With r²SCAN+SOC, we obtain for the MoAlNb(11$\bar{2}$0) surface (P3m1, No. 156) (4.5 Å slab) a workfunction of 4.41 eV.

Calculations on the Cu$_{5}$Au(001) surface (P2/m, No. 10) (6.4 Å slab) with PBE yield a workfunction of 4.80 eV.

Calculations on the rocksalt hafnium nitride(001) surface (Fm$\bar{3}$m, No. 225) (13.5 Å slab) with BLYP yield a workfunction of 1.67 eV. Measurements on HfN (Fm-3m) find a work function of 3.7 eV.

With PBEsol, we obtain for the palladium(001) surface (Fm$\bar{3}$m, No. 225) (15.5 Å slab) a workfunction of 5.22 eV. In the lab, Pd (fcc, Fm-3m) shows a work function of 5.12 eV.

With LDA, we obtain for a sheet of Pt2STe (R3m) (2 layers) (remark: doubtful) a workfunction of 4.77 eV.

Calculations on the PdNbY(110) surface (I4mm, No. 107) (4.6 Å slab) with PBE yield a workfunction of 2.35 eV.

Calculations on the IrTaSi(010) surface (Pnma, No. 62) (7.6 Å slab) with rev-vdW-DF2 yield a workfunction of 5.10 eV.

With PBEsol, we obtain for a (100)-oriented film of NiCo$_{4}$Fe$_{2}$ (thickness: approx. 10 Å, indexing: ordered cell, substitution: Mn for outermost Co) a workfunction of 4.34 eV.